Simulation summary

(100)-oriented tetragonal Fe4Co5 surface (#139), 8.4 Å thick film | LDA | work function 4.0 eV